DFT results

With r²SCAN ΔSCF, we obtain for an O atom (neighbours Ga at 1.84 Å (which has 4 O), Zn at 1.98 Å (4 O), Zn at 2.05 Å (3 O), Zn at 2.08 Å (4 O); 2.99 Å from the defect) at an O vacancy holding two H (charge 0; as two H on metals; the missing O was bonded to 1 In, 1 Ga and 2 Zn; nearest metals Zn at 2.0 Å, Zn at 2.0 Å, Ga at 2.5 Å, In at 2.8 Å and Zn at 3.1 Å) in amorphous In-Ga-Zn-O (In:Ga:Zn = 2:1:2) (remark: not checked against measurements; a learned potential made the glass; includes a lasting rearrangement of the glass) an O 1s BE shift vs. mean O BE of the defect-free film of 0.74 eV.
With LC-ωPBE-D3(BJ)/SMD//B3LYP-D4, we obtain for the wet-etch reaction in which aqueous HF cleaves the Si-O bond of SiF$_3$-OPO(OH)$_2$ (a molecular model of phosphosilicate glass) (3 further explicit waters, etchant at 1 mol/L, associative path) (remark: this method missed its lab check; the change with temperature is unreliable) a log10 of the Eyring rate constant per bond (s⁻¹) at 80 °C and 1 M etchant of 7.1.
Calculations on the B-P pair (B$_\text{Si}$–P$_\text{Si}$) in α-quartz silicon dioxide (charge 0, C1 symmetry, local vibrational mode: the highest of 6) with r²SCAN yield a fraction of the mode's kinetic energy localized on the defect's B atom of 0.51, a kinetic energy distribution (KED) fraction for the more strongly contributing of 2 O atoms located 1.37 Å from the defect B of 0.23, a kinetic energy distribution (KED) fraction for the more weakly contributing of 2 O atoms located 1.37 Å from the defect B of 0.11 and a vibration angle of the defect's B atom with respect to the c-axis of 55 degrees.
With HSE06, we obtain for the tetragonal (P42/nmc) phase of Hf$_{0.75}$Zr$_{0.25}$O$_2$ doped with Sc on 6.25% of cation sites, with 1.56% of the O sites vacant for charge compensation (stress-free, one quasi-random Hf23Zr7Sc2O63 cell) (remark: the same calculation in r2SCAN+rVV10 missed its lab check; functionals disagree widely) a one third of the trace of the static dielectric tensor at fixed strain of 104.0, an ε$_{min}$^S (static, smallest principal value) of 19.6, a middle principal static relative permittivity at fixed strain of 77.9 and a largest principal static ε$_r$ at constant strain of 214.4.
Calculations on antipolar o-HfO$_2$ (Pbca) with 3.12% Mg cation substitution compensated by 1.56% vacancies on the O sublattice (clamped to the polar phase's (111) plane at -2% biaxial strain, in its own lowest orientation, one quasi-random Hf31MgO63 cell) with r²SCAN+rVV10 (remark: not checked against measurements) yield a relative energy with respect to the ferroelectric Pca2_1 film of -23.4 meV per formula unit.
With HISS, we obtain for Cu on In's site in bixbyite In2O3 in Ia-3 (on the In site with 6 O neighbours at a mean 2.18 Å, net spin 3 μB at charge +1 and 2 μB at charge 0) (remark: the spin is unsure; the host also self-traps holes; such values missed their lab check) a vertical photoionization energy for hole emission from charge state +1 of 2.03 eV.
Calculations on the gas-phase dissociative ionization e⁻ + NbOBr3 → NbOBr2 + Br⁺ + 2 e⁻ with CCSD(T)//ωB97X-D3(BJ) (remark: not checked against measurements; some of this molecule's thresholds have a large triples correction) yield a minimum energy thermochemically required for the reaction at 0 K of 15.46 eV.
With r²SCAN, we obtain for vacancy-compensated Al-doped Pca2₁ ZrO$_2$, Al on 6.25% of cation sites and vacancies on 1.56% of O sites ((001) film at -1% biaxial strain, one quasi-random Zr30Al2O63 cell, single domain, axis 1 the long one and 3 along the polarization as counted from fluorite) (remark: not checked against measurements) a C44 of 67 GPa, a C55 of 52 GPa and a C66 of 96 GPa.
Calculations on the reaction HCHO* → HCO* + H* on Si-terminated C54-TiSi2(111) with harmonic transition-state theory on r²SCAN+rVV10//rev-vdW-DF2 (remark: the same calculation in rev-vdW-DF2 missed its lab check on barriers) yield a 200 °C forward rate constant, log10(k/s⁻¹) of 2.9, a 300 °C forward rate constant, log10(k/s⁻¹) of 4.6, a 400 °C forward rate constant, log10(k/s⁻¹) of 5.9, a log₁₀(k_−1/s⁻¹), reverse step, per site with θ = 1 for each reacting adsorbate, T = 300 °C of 6.6 and a log10 γ at 300 °C, γ = reaction probability per gas-surface collision of 0.0.
With r²SCAN+rVV10, we obtain for the etch step *RhCl + *Cl → RhCl2(g) (the Rh is an adatom, and takes Cl from the terrace) on Rh(111) with 6.0 Cl per nm² on its terrace (0.99 nm² cell) (remark: not checked against measurements; other bonds change too; r2SCAN+rVV10's magnetism here may be an artefact; the open-shell product is less sure) a product desorption energy, starting from its lowest-energy adsorption mode found of 4.05 eV.
With rev-vdW-DF2//r²SCAN+rVV10, we obtain for the reaction Cl(g) → Cl(surface) on Cl adsorbed on clean Pt(110), coverage 1.1 nm⁻² (0.87 nm² cell) (remark: r2SCAN+rVV10 missed its lab check; its electronic state is in doubt; r2SCAN+rVV10's magnetism here may be an artefact) a mean reaction energy between zero coverage and this coverage of -3.40 eV.
Calculations on the gas-phase dissociative ionization e⁻ + GeFCl3 → GeCl3⁺ + F + 2 e⁻ with B2GP-PLYP-D3(BJ)//ωB97X-D3(BJ) (remark: not checked against measurements) yield a minimum energy thermochemically required for the reaction at 0 K of 13.54 eV.